DFT results

GGA-PBEsol run on Ga5HfZr2 (space group I4mm, #107) finished: volume = 17.4 Å³ per atom
MACE-MPA-0 (machine-learned potential) run on CaIrNiP2 (space group I-4m2) finished: bulk modulus = 90 GPa
MACE-MPA-0 (machine-learned potential) run on GaBP2 (space group R3m, #160), (10-10) plane strained biaxially by +1.5% finished: energy relative to the unstrained cell = 4.211 meV/atom, mean in-plane stress, positive in tension = 2.799 GPa
HSE06+D3(BJ) run on PdPtSe4 (space group C2/m, #12), (100) plane strained biaxially by +0.75% finished: calculated band gap = 0.00 eV
HSE06+D3(BJ) run on 1T-TaSe2 (space group P-3m1), -1.6% uniaxial strain along [11-20] finished: density of states within about 0.2 eV of the Fermi level = 0.360 states/eV per atom, mean Fermi velocity = 7.404 10⁵ m/s, energy relative to the unstrained cell = 2.743 meV/atom, uniaxial stress, positive in tension = -2.675 GPa
GGA-PBEsol run on Ga4AsPSb2 (space group I-4, #82), +1% uniaxial deformation along [100] (remark: without LO-TO splitting) finished: top optical phonon = 338 cm⁻¹
HSE run on Ga2NiRhSr (space group I-4m2, #119) (remark: without LO-TO splitting) finished: top optical phonon = 263 cm⁻¹
rev-vdW-DF2 run on L12 SnPt3 (space group Pm-3m, #221), (001) plane strained biaxially by -2% finished: calculated band gap = 0.00 eV